Calculated properties

Crystal & Symmetry & Functional & Result \\
\hline
Li2AgIn8 & P4/mmm & r²SCAN & Fermi-level density of states 0.39 per eV per atom \\
Li2CaSi & Pmmn & r²SCAN & real part of the dielectric function at 633 nm 10; imaginary part of the dielectric constant at a wavelength of 633 nm 20 \\
C2H9Cl2NNiO4 & P21 & r2SCAN+U+rVV10 & Bader partial charge averaged over N sites -1.12 e; Bader partial charge averaged over H sites 0.47 e; Bader partial charge averaged over Ni sites 1.35 e; Bader partial charge averaged over C sites 1.00 e; Bader partial charge averaged over O sites -1.24 e; Bader partial charge averaged over Cl sites -0.72 e \\
strontium silver aluminum sulfide SrAg$_2$AlS$_4$ & #23 & r²SCAN & shear modulus G 23.0 GPa; elastic modulus 60.8 GPa; Poisson ratio (ν) 0.32; calculated density 4.39 g/cc; bulk modulus (K) 55.1 GPa; universal anisotropy 0.28 \\